Calculated properties

Calculations on the insertion reaction MoOF4 + SiF2 → MoO(SiF3)F3 in the gas phase with ωB97X-D3(BJ) yield a Hirshfeld partial charge on Mo in the reaction product of 0.95 e and a Hirshfeld partial charge on Si in the reaction product of 0.45 e. With ωB97X-D3(BJ), we obtain for the insertion reaction MoF6 + SiCl2 → Mo(SiCl2F)F5 in the gas phase (remark: a species has a lower, rearranged form) a Hirshfeld partial charge on Mo in the reaction product of 0.95 e and a Hirshfeld partial charge on Si in the reaction product of 0.32 e. Calculations on the gas-phase addition of NH3 to MoO2Cl2 to form Mo(NH2O)(OH)Cl2 with ωB97X-D3(BJ) yield a Hirshfeld partial charge on Mo in the reaction product of 0.68 e and a Hirshfeld partial charge on N in the reaction product of -0.10 e. Calculations on the gas-phase addition of Si2H6 to MoO2F2 to form MoO(SiH3O)(SiH3)F2 with ωB97X-D3(BJ) yield a Hirshfeld partial charge on Mo in the reaction product of 0.91 e and a Hirshfeld charge of the reaction-site Si atom in the product of 0.42 e. With ωB97X-D3(BJ), we obtain for the gas-phase oxidative-addition pathway from Mo(CO)5 + HI to MoHI(CO)5 a Hirshfeld partial charge on Mo in the reaction product of 0.23 e. With ωB97X-D3(BJ), we obtain for the gas-phase addition of HI to MoO2I2 to form MoO(OH)I3 a Hirshfeld partial charge on Mo in the reaction product of 0.70 e.